| Formula | Symmetry | System | Theory | Remark | Result |
|---|---|---|---|---|---|
| malayaite (CaSnSiO5) | - | - | G0W0 with the Bethe-Salpeter equation (from r²SCAN) | - | lowest direct exciton energy (G0W0+BSE) 5.87 eV; computed binding energy of the exciton associated with the optical gap 0.57 eV |
| HfIr2Sn2Sb | R3m, no. 160 | - | r2SCAN | - | volume 21.3 A^3/atom |
| Sr2Ca3Mn3O12 | I4mm, no. 107 | - | r2SCAN | the magnetic order is undecided | maximum local moment m_max 2.37 Bohr magnetons; J_s 0.33 T; ferromagnetic stabilization energy relative to the lowest competing magnetic order 1 meV per magnetic atom |
| LaAl(BO3)2 | R-3, no. 148 | gap: HSE06, wavelength: 589, thickness: 500 | an independent-particle absorption spectrum (r²SCAN, shifted to HSE06's gap) | - | computed absorption onset offset E_onset − E_g 0.08 eV; difference in optical absorption threshold between polarizations 0.20 eV; α at λ = 589 nm 0.00 per μm; theoretical maximum solar cell efficiency for a film 500 nm thick 0.0 %; reciprocal dispersive power 70.5 |
| RaAl2Se4 | P2/m, no. 10 | - | HSEsol | - | magnetic moment per atom 0.00 μB per atom |
| Na3HoCl6 | P21/c, no. 14 | - | HSE06 | 4f levels left out | computed VBM–CBM gap 6.81 eV |
| Na2CuAs | Cmcm | - | PBE | - | volume 21.4 A^3/atom |
| AlVO3 | C2/m, no. 12 | - | PBE | - | volume 10.5 A^3/atom |
| Fe2BeGa | I4/mmm, no. 139 | - | r2SCAN | - | maximum local moment m_max 2.65 Bohr magnetons; J_s 0.00 T; magnitude of the spin polarization at the Fermi level 0.0 %; ferromagnetic stabilization energy relative to the lowest competing magnetic order -48 meV per magnetic atom |
| KCaBi | P4/nmm, no. 129 | - | r²SCAN+rVV10 | - | enthalpy of formation -0.86 eV atom⁻¹ |
| Na3BeICl4 | P4/nmm, no. 129 | - | PBE | - | volume 26.9 A^3/atom |
| BaZn(CO3)F2 | P63/m, no. 176 | spin-restricted | r²SCAN+rVV10 | - | shear modulus μ 38 GPa; tensile modulus 99 GPa |